Within PET-OMAD-S (machine-learned potential), HgZn5Se2Te4 (space group P3m1, no. 156) (remark: without LO-TO splitting) is found to have a highest zone-center phonon frequency of 223 cm-1. Within PET-OMat-S (machine-learned potential), MnCo3Ga4 (space group P4/mmm, no. 123) (uniaxial [001] strain of +3%) (remark: doubtful: it relaxed to a cell whose proportions differ from the given one's by over 8%; without LO-TO splitting) is found to have a highest zone-center phonon frequency of 243 cm-1. In2AlGa3As4P2 (space group Cm) was studied in hybrid DFT (HSE06), where its calculated band gap equals 0.96 eV. InFeB2O6 (space group R-3) (-1% uniaxial strain along [11-20]) was studied in DFT (PBEsol) (remark: not the ground state), where its net magnetic moment equals 0.50 μB/atom. Within hybrid DFT (HSE06), RbLiGeF6 (space group P312, no. 149) is found to have a calculated band gap of 8.71 eV. Ga3AlSeTeS4 (space group Cm) was studied in BEEF-vdW (remark: doubtful: it includes the strain energy of another functional's geometry), where its formation energy equals -0.68 eV/atom. AuCu I (uniaxial [100] strain of -1%) was studied in DFT (LDA), where its calculated band gap equals 0.00 eV. Within DFT (LDA), CuAl4InO8 (space group R3m) (remark: doubtful) is found to have a hole mass (harmonic mean over directions) of 4.603 m_e. Within DFT (PBEsol), LiScPt (space group P21/m) is found to have a volume of 16.6 Å³/atom. Rb2PdH6 (space group Fm-3m, no. 225) (uniaxial [110] strain of +0.8%) was studied in hybrid DFT (HSE06), where its calculated band gap equals 4.50 eV. In2Ga2SbN5 (space group R3m, no. 160) was studied in GFN1-xTB (tight binding) (remark: without LO-TO splitting), where its highest zone-center phonon frequency equals 529 cm-1. AgZnVS3O (space group P1, no. 1) was studied in PBEsol+DMFT, where its largest lasting moment of a d shell in the paramagnet equals 0.063 μB and its largest instantaneous moment of a d shell equals 1.651 μB. LiBeAs (space group P4/nmm, no. 129) was studied in r²SCAN+D3(BJ), where its calculated smallest direct gap equals 1.748 eV. SrCa3Ag6Ga2 (space group R3m, no. 160) was studied in optB88-vdW, where its density of states within about 0.4 eV of the Fermi level equals 0.493 states/eV per atom. Within DFT (r2SCAN), Mo4Al3 (space group I4/mmm, no. 139) is found to have a density of 7.207 g/cm³, a mean distance to the nearest neighbour of 2.691 Å, a lattice constant a of 3.233 Å, a lattice constant c of 20.49 Å and a mean distance from the Mo site to its 9 nearest neighbours of 2.718 Å. Cd2OS (space group P3m1, no. 156) (pressure: 1 GPa) was studied in DFT (PBEsol), where its volume equals 19.8 Å³/atom.